Computed values

Calculations on the point defect N_O in 3R-AgGaO2 with HSE06 yield a spectral width of the emission at T = 300 K (e⁻ capture, initial q = 0) of 0.34 eV.
Calculations on the point defect Mo_W in WS2 (space group P-6m2, #187) (Wyckoff position 2h (1/3, 2/3, 0.32), at the chemical potential limit that most favours the defect) with r2SCAN+rVV10 with HSE06 band edges (remark: further charges may be stable) yield a defect formation enthalpy with the Fermi energy at midgap of -0.01 eV.
With r2SCAN+rVV10, we obtain for tetragonal InTe(101) (space group I4/mcm, #140) (top layer half a plane of In, then Te) a surface formation energy of 0.51 J/m2.
Calculations on an O_i-Si_Y pair in bixbyite Y2O3 with HSE06 (remark: the host may rearrange around Si_Y–O_i(+3)) yield a complex binding energy for Fermi level at the host's own trapped hole's level (> 0 is attractive) of 0.30 eV.
Calculations on the point defect N_i in Mg2PN3 (space group Cmc21, #36) with HSE06 yield a (-1/0) defect level above the top of the valence band of 2.06 eV, a (-1/0) defect level below the bottom of the conduction band of 3.00 eV, a (-3/-1) defect level above the top of the valence band of 4.45 eV and a (-3/-1) defect level below the bottom of the conduction band of 0.61 eV.
With DD-RSH-CAM, we obtain for the point defect W_Nb in cation-ordered rocksalt Li3NbO4 a (0/+1) defect level above the top of the valence band of 5.08 eV, a (0/+1) defect level below the bottom of the conduction band of 2.29 eV, a (-1/0) defect level above the top of the valence band of 6.04 eV and a (-1/0) defect level below the bottom of the conduction band of 1.33 eV.
Calculations on the point defect N_Se in GeAsSe (space group Pnna, #52) (in the growth environment that most promotes this defect) with r2SCAN+rVV10 with HSE06 band edges yield a defect formation enthalpy with the Fermi energy at midgap of 2.56 eV.
Calculations on Ca vacancy migration in Ca4EuO(BO3)3 (space group Cm, #8) (ion charge: 2, path: the easiest that leads in all three directions) with r2SCAN on a learned potential's paths yield an Em (3D) of 1.59 eV.